Computed values

- Ba$_2$SrTeO$_6$ [C2/m, No. 12]: DFT-r2SCAN (remark: without LO-TO splitting) top optical phonon 727 cm⁻¹
- PbGe(BO$_3$)$_2$ [R-3, No. 148]: DFT-r2SCAN (remark: without LO-TO splitting) top optical phonon 1236 cm⁻¹
- LuAlO$_3$ [R3c, No. 161]: DFT-r2SCAN (remark: without LO-TO splitting) top optical phonon 764 cm⁻¹
- ScNbO$_4$ [I4$_1$/a, No. 88]: DFT-r2SCAN (remark: without LO-TO splitting) top optical phonon 835 cm⁻¹
- CaAs$_2$O$_6$ [P-31m, No. 162]: DFT-r2SCAN (remark: without LO-TO splitting) top optical phonon 758 cm⁻¹
- LuPaO$_4$ [I4$_1$/amd, No. 141]: DFT-r2SCAN (remark: without LO-TO splitting) top optical phonon 674 cm⁻¹
- RaZnOTe [Cmcm, No. 63]: DFT-r2SCAN (remark: without LO-TO splitting) top optical phonon 531 cm⁻¹
- Pb$_6$BeI$_{14}$ [R3, No. 146]: r2SCAN+rVV10 (remark: without LO-TO splitting) top optical phonon 528 cm⁻¹
- Na2PbHg3Cl12 [C2/m]: HSE06+D3 (remark: without LO-TO splitting) top optical phonon 348 cm⁻¹
- Ba2CuO2I [Pmmn]: r2SCAN+rVV10 (remark: without LO-TO splitting) top optical phonon 666 cm⁻¹